Computed values

[SG4] chalcopyrite CuInS2 (space group I-42d): calculated HOMO-LUMO energy gap ΔE_HL = 0.049 eV
[LDA] stannite Cu2HgSiTe4 (space group I-42m), Pd substituting for Cu, 25% Pd: calculated HOMO-LUMO energy gap ΔE_HL = 0.000 eV
[MS-B86bl] trigonal In3Al3NP5 (space group P3m1), Ga_Al defect (site 1 of 3), 1/9 substitution (remark: doubtful: the cell isn't fully relaxed): calculated HOMO-LUMO energy gap ΔE_HL = 0.000 eV
[DD-RSH-CAM] tetragonal Cs3Au2I (space group P4/mmm), neutral V_Au defect, periodic cell with 24 atoms: calculated HOMO-LUMO energy gap ΔE_HL = 0.000 eV
[HSE06] triclinic Pb2Sn2SeTe3 (space group P1), neutral V_Te defect (site 2 of 3), periodic cell with 32 atoms: calculated HOMO-LUMO energy gap ΔE_HL = 0.193 eV
[PBEsol] CuFeBr2I2 (space group C2) (remark: not the ground state): calculated HOMO-LUMO energy gap ΔE_HL = 0.000 eV
[PBEsol] monoclinic Ta2VO6 (space group C2/m), S_O defect (next to 1 Ta), 1/24 substitution: calculated HOMO-LUMO energy gap ΔE_HL = 0.073 eV
[rev-vdW-DF2] trigonal HfSnS4 (space group P-3m1), Al_Sn defect, with 25% aluminum: calculated HOMO-LUMO energy gap ΔE_HL = 0.000 eV
[HSE06] tetragonal Hg5S2Te3 (space group I-4m2): calculated HOMO-LUMO energy gap ΔE_HL = 0.000 eV
[BEEF-vdW] tetragonal ScZrRuIn (space group P4mm), Ti_Sc defect, 1/8 substitution: calculated HOMO-LUMO energy gap ΔE_HL = 0.000 eV
[rev-vdW-DF2] hexagonal Ta5Nb2N7 (space group P-6m2): calculated HOMO-LUMO energy gap ΔE_HL = 0.000 eV
[TASK] thortveitite-type yttrium disilicate, Cr_Si defect, with 16.7% chromium: calculated HOMO-LUMO energy gap ΔE_HL = 1.886 eV
[SG4] trigonal TiSn2PtS8 (space group P-3m1), In_Sn defect, 1/6 substitution: calculated HOMO-LUMO energy gap ΔE_HL = 0.000 eV
[r²SCAN] B3 aluminum phosphide, Se_Al defect, 1/27 substitution: calculated HOMO-LUMO energy gap ΔE_HL = 0.000 eV
[r²SCAN] trigonal RbKSn2Bi2 (space group P3m1): calculated HOMO-LUMO energy gap ΔE_HL = 0.146 eV
[vdW-DF-C09] GeSi3 (space group Cmcm), Al substituting for Ge, under +2.4% of biaxial strain in the (010) plane, 1 in 8: calculated HOMO-LUMO energy gap ΔE_HL = 0.000 eV